W diffusion along the coincidence-site-lattice interface between Rh(111) and Ta-terminated WC-structured TaN(0001), near-coincidence 16:13 cell, rotated through 13.9°, TaN layer under 1.5% and 1.5% in-plane strain | RPBE (remark: the same calculation in r2SCAN missed its lab check; an idealized interface; metastable, as the host can rebuild around the defect) | relative stability of the W_Rh–V_Rh pair (energy above the most stable W state there) 1.29 eV